Computed values

PET-MAD-S 1.6+D3(BJ) (machine-learned potential) run on ordered Ba₀.₂₅Sr₀.₇₅PtTe (C2/m, #12) finished: V/N = 26.8 Å³/atom
r2SCAN meta-GGA run on CaNbB₄ (P6/mmm, #191), (112̄0) slab, 4.6 Å thin film finished: average nearest-neighbor distance = 1.993 angstrom, z_max − z_min of the slab's atomic positions = 4.001 angstrom, minimum nearest-neighbour distance = 1.664 angstrom
r2SCAN meta-GGA run on IrBiO₄ (P2₁/c, #14), (001) slab, 7.3 Å thin film finished: average nearest-neighbor distance = 1.965 angstrom, z_max − z_min of the slab's atomic positions = 6.390 angstrom, minimum nearest-neighbour distance = 1.842 angstrom
sX-LDA run on LiCaGaF6 (P312), (11-20) surface, 10.2 Å film finished: ionization potential (IP) = 10.68 eV
DFT-LDA run on Cs₂K₂CdAs₂ (R3̄m, #166) finished: effective mass of electrons = 0.27 m0
r2SCAN meta-GGA run on ordered In₀.₂₅Al₀.₁₂₅Ga₀.₆₂₅Sb₀.₂₅As₀.₇₅ (Fmm2, #42) finished: V/N = 25.7 Å³/atom
PET-MAD-S 1.6 (machine-learned potential) run on Rb₂PtH₆ (Fm3̄m, #225) finished: enthalpy of formation = -0.43 eV/atom
optPBE-vdW run on TiCoSn (Pnma, #62), (100) slab, 12.4 Å thin film finished: vacuum work function = 4.23 eV
HSE06 hybrid DFT run on Mn₄FeNi₅ (P4/mmm, #123), (101) slab, 10.7 Å thin film finished: calculated band gap = 0.00 eV
r2SCAN+rVV10 run on MgZrRuRh (P4mm, #99), point defect Cu(Mg), 1 out of 8 (remark: doubtful: it includes the strain energy of another functional's geometry) finished: substitution energy E_sub = 1.22 eV
HISS run on WTiMo₂S₈ (Pmm2, #25), point defect Sc(Mo) (site 2 of 2), 1 out of 4 finished: DOS within ~0.4 eV of E_F = 0.148 states/eV per atom
DFT-LDA run on In4AsSb3 (C2/m), (010) surface, 10.4 Å film finished: vacuum work function = 4.62 eV
HSE06 hybrid DFT run on Nb₅WC₂N₄ (Imm2, #44) finished: DOS within ~0.4 eV of E_F = 0.268 states/eV per atom
DFT (PBEsol) run on Ta4Nb5Rh (P4/mmm), (101) surface, 9.6 Å film finished: DOS within ~0.2 eV of E_F = 0.995 states/eV per atom
r2SCAN meta-GGA run on SrAgIn (P-62m), (10-10) surface, 20.2 Å film finished: average nearest-neighbor distance = 3.048 angstrom, z_max − z_min of the slab's atomic positions = 19.23 angstrom, minimum nearest-neighbour distance = 2.917 angstrom
PET-OMat-S (machine-learned potential) run on ordered Hg₀.₂₅Zn₀.₇₅S₀.₆₂₅Se₀.₃₇₅ (R3m, #160), point defect Te(Se) (site 1 of 3), 1 out of 9 finished: substitution energy E_sub = 0.70 eV
PBEsol+D3 run on ilmenite-type zinc metasilicate, point defect Sb(Zn), 1 out of 8 (remark: doubtful: it includes the strain energy of another functional's geometry) finished: substitution energy E_sub = 5.80 eV
SCAN+rVV10 run on AgNi5Te8 (I-4m2), neutral Ni vacancy (6-fold site), 28-atom cell, from the pure elements (remark: doubtful: it includes the strain energy of another functional's geometry) finished: formation energy E_f = 1.45 eV
HSE06 hybrid DFT run on Zr2Ni2Sb, (100) film, about 10 Å thick (on the ordered crystal's own axes) finished: vacuum work function = 3.45 eV
r2SCAN meta-GGA run on double perovskite Sr₂IrCuO₆ (remark: not the ground state) finished: magnetic moment per atom = 0.40 μ_B/atom
DFT (PBEsol) run on LaPt₃Sb (I4mm, #107), (100) slab, 10.4 Å thin film finished: DOS within ~0.2 eV of E_F = 0.531 states/eV per atom
DD-r2SCANH run on In₅AlP₃As₃ (P1, #1) finished: calculated widest gap in the density of states around E_F = 1.251 eV, calculated energy gap between occupied and unoccupied states = 1.251 eV
r2SCAN+D3(BJ) run on VSn₄Se₁₀ (C2/m, #12), 2D sheet, 1 layer thick finished: DOS within ~0.2 eV of E_F = 0.134 states/eV per atom, spin polarization ratio near the Fermi energy = 86.18 %, maximum local spin moment = 1.268 μ_B
DFT-LDA run on TaWV₂Se₈ (Imm2, #44), point defect Sc(V), 1 out of 4 finished: DOS within ~0.4 eV of E_F = 0.644 states/eV per atom, net spin magnetisation per cell = 0.004 μ_B, maximum local spin moment = 0.003 μ_B